First-principles data

BaSrTi2O6 [P4mm] by DFT (PBEsol) => mean electron effective mass 0.57 electron masses
Ga4Rh5Fe [P4/mmm], (110)-oriented surface, 6.3 Å slab by r2SCAN+rVV10 => work function 4.91 eV
Sn2S2TeSe [Pmc21] by r2SCAN+D3(BJ) => volume 26.5 Å³ per atom
ilmenite-type ZnSnO3 [R-3], Fe substituting for Zn, 1 in 8 by DFT (r2SCAN) => lattice constant a 5.308 Å, lattice constant c 14.05 Å, mean distance from the doped site to its 6 nearest neighbours 2.156 Å, change in volume per atom 0.274 %
IrSi [P21/c] by r2SCAN+rVV10 => computed band gap 0.00 eV
Y2Co12P7 [P-6], La substituting for Y (15-fold site), 1 in 4 by DFT (r2SCAN) => density of states within about 0.4 eV of the Fermi level 0.425 states/eV per atom, spin polarisation near the Fermi level 14.46 %, net spin moment of the cell 18.36 μB, largest spin moment on one atom 1.458 μB
ReB2-type RuB2, (10-10)-oriented surface, 10.0 Å slab by DFT (r2SCAN) => surface energy 2.34 J/m²
InIr2Zr [P4/mmm], Hf incorporated on the Zr sublattice, 1 out of 8 by hybrid DFT (HSE06) => substitution energy -0.10 eV